Calculated properties

At the r2SCAN+rVV10 level, amorphous Zr75Ba25 oxide (remark: a learned potential made the glass) shows a density of 5.400 g cm⁻³, a Young's modulus E of 96.8 GPa, a mean cation coordination number of 6.63, an avg. bond length of 2.321 Å and a ΔEf of -3.59 eV/atom.

According to r2SCAN+rVV10, amorphous Ge–Te–Se (32 at.% Ge, 40 at.% Te and 28 at.% Se) (remark: a learned potential made the glass) has a density of 4.926 g cm⁻³, a Young's modulus E of 18.6 GPa, a ⟨CN⟩ of 2.66, an avg. bond length of 2.547 Å and a ΔEf of -0.0460 eV/atom.

According to r2SCAN, amorphous Fe–Co–B (73 at.% Fe, 15 at.% Co and 12 at.% B) (remark: a learned potential made the glass) has a density of 7.653 g cm⁻³, a ⟨CN⟩ of 12.5, an avg. bond length of 2.511 Å and a ΔEf of 0.0549 eV/atom.

At the r2SCAN+rVV10 level, amorphous Ge–Si–Te (16 at.% Ge, 20 at.% Si and 64 at.% Te) (remark: a learned potential made the glass) shows a density of 4.775 g cm⁻³, a Young's modulus E of 19.4 GPa, a ⟨CN⟩ of 2.73, an avg. bond length of 2.592 Å and a ΔEf of 0.0310 eV/atom.